DFT results

Formula	Symmetry	Method	E_form [eV per atom]
Lu5YO9	Cm	DFT (r2SCAN)	-3.82
Pb3Bi2Sn3S9	R3m	r2SCAN+rVV10	-0.51